reaction 5 Ni(dmap)2(g) + 13 Al(C2H5)3(g) → Ni5Al3(s) + 10 Al(C2H5)2(dmap)(g) + 19/2 C2H4(g) + 19/2 C2H6(g), dmap: 1-dimethylamino-2-propoxide | r2SCAN+rVV10//rev-vdW-DF2 (remark: this method missed its lab check, putting depositions too far uphill) | ZPE-uncorrected reaction energy (electronic energies only): -23.71 eV | Gibbs free energy change at 200 °C for gaseous reactants and products each at 1 bar: -29.53 eV | Gibbs free energy change at 300 °C for gaseous reactants and products each at 1 bar: -30.69 eV | Gibbs free energy change at 400 °C for gaseous reactants and products each at 1 bar: -31.81 eV
the reaction Ni(acac)2(g) + 8 O2(g) → Ni(s) + 10 CO2(g) + 7 H2(g), acac: acetylacetonate | rev-vdW-DF2 (remark: this method missed its lab check, putting depositions too far uphill) | ZPE-uncorrected reaction energy (electronic energies only): -30.12 eV | Gibbs free energy change at 200 °C for gaseous reactants and products each at 1 bar: -35.82 eV | Gibbs free energy change at 300 °C for gaseous reactants and products each at 1 bar: -36.76 eV | Gibbs free energy change at 400 °C for gaseous reactants and products each at 1 bar: -37.72 eV
reaction MoO2Br2(g) + 3/2 Si2Cl6(g) + 13/2 H2(g) → MoSi2(s) + SiBr2(g) + 9 HCl(g) + 2 H2O(g) | RPBE//rev-vdW-DF2 (remark: this method missed its lab check, putting depositions too far uphill) | ZPE-uncorrected reaction energy (electronic energies only): 5.36 eV | Gibbs free energy change at 200 °C for gaseous reactants and products each at 1 bar: 3.28 eV | Gibbs free energy change at 300 °C for gaseous reactants and products each at 1 bar: 2.79 eV | Gibbs free energy change at 400 °C for gaseous reactants and products each at 1 bar: 2.31 eV
the reaction CoCp(CO)2(g) + 12 H2O(g) → Co(s) + 7 CO2(g) + 29/2 H2(g) | r2SCAN+rVV10//rev-vdW-DF2 (remark: this method missed its lab check, putting depositions too far uphill) | ZPE-uncorrected reaction energy (electronic energies only): 5.05 eV | Gibbs free energy change at 200 °C for gaseous reactants and products each at 1 bar: -1.53 eV | Gibbs free energy change at 300 °C for gaseous reactants and products each at 1 bar: -2.38 eV | Gibbs free energy change at 400 °C for gaseous reactants and products each at 1 bar: -3.27 eV